Computed values

Crystal  System  Functional  Remark  Result
fluorinated monoclinic HfO2(001), with 7.6 bridging F per nm²  O atom (bonded to H and C; donating an H bond to O) of intact adsorbed hexafluoroacetylacetone (enol), coverage 0.95 per nm²  HSE06 ΔSCF on r2SCAN+rVV10 geometries  not checked against measurements; one of several forms of this termination; the surface is metastable, as it has a lower form; at best metastable, as a reacted form is lower  O 1s binding energy shift referenced to the O bonded to H and C in gas-phase Hhfac -1.24 eV
a bilayer of GaSe-type Ga2SSe (S-Ga-Ga-Se from the bottom) on HfS2 in AbC BaaB stacking  sites lettered from the bottom, anions in capitals, strained to a common lattice  DFT-LDA  not checked against measurements  absolute VBM position (referenced to the vacuum above) -6.003 eV; CBM vs. vacuum (top surface) -5.245 eV
amorphous InGaZnO4 (cooled at 3 K/ps)  In atom (bonded to 5 O and 1 H; to 6 O without the defect; 1.96 Å from the defect) at an O vacancy with one H 4.4 Å away (charge +1; as H on metal; the missing O was bonded to 2 Ga and 1 Zn; the metals nearest to the vacant site are Ga at 1.8 Å, Ga at 2.0 Å, Zn at 2.7 Å, Zn at 2.9 Å and Zn at 3.2 Å)  DFT (r2SCAN)  such values missed their lab check, which had only other elements; a learned potential made the glass  QCC C_Q for In-115 -153 MHz; asymmetry parameter of the nuclear quadrupole interaction 0.58
α-cristobalite SiO2(101) with 4.9 single silanols per nm²  band of the antisymmetric C-H stretch of CH3 bonded to C (mixed with the C-H stretch of CH2 bonded to C and N; 13 modes per cell) at the reacting site after the step O-H* + Hf(NEt2)4 → O-Hf(NEt2)3* + HNEt2, 1.6 nm² cell  DFT (PBEsol)  not checked against measurements; the product may have lower forms; rough, from few k-points  in-plane IR intensity per cell (x + y) 200 km/mol
atomic Al adsorbed on Rh(211) precovered with 5.6 Al per nm²  1.07 nm² cell  rev-vdW-DF2  this method missed its lab check on clean surfaces  formation energy referenced to solid Al -1.38 eV; change in adsorption energy relative to the clean surface (positive = weaker binding) 0.76 eV
threefold-coordinated Si atom (O_3≡Si•) near the interface of SiO<sub>2</sub> on Si(001) (model 2)  2.6 Å into the amorphous SiO2 from interface 1, total charge 0, reaction: Si-H + H2S → Si-SH + H2  HISS  one path at one site in one model; not checked against measurements  E<sub>IS</sub> − [E(neutral passivated site) + E(H<sub>2</sub>S, gas)] 0.15 eV; final-state energy relative to the isolated neutral passivated site and gas-phase H<sub>2</sub>S 0.34 eV
initially bare Si(111), with adatoms and rest atoms (2×2), after adsorbing 5.2 Br per nm²  1.53 nm² cell  r2SCAN+rVV10  a rebuilt layer, which a real surface needn't reach  mean Bader charge of added Br bonded to 1 Si -0.67 e; mean length of the Br-Si bonds formed by added Br with Si coordination number 1 2.253 Å
vacancy-compensated Tb-doped Hf<sub>0.5</sub>Zr<sub>0.5</sub>O<sub>2</sub> (monoclinic, P21/c) with 18.8% Tb on cation sites and 4.69% vacancies on O sites  no applied stress, one SQS realization with cell contents Hf<sub>13</sub>Zr<sub>13</sub>Tb<sub>6</sub>O<sub>61</sub>  DFT (PBEsol)  not checked against measurements; the polar phase is strongly distorted; a more distorted form of the stress-free polar phase is lower  ΔE relative to the polar Pca2_1 phase -21.2 meV per formula unit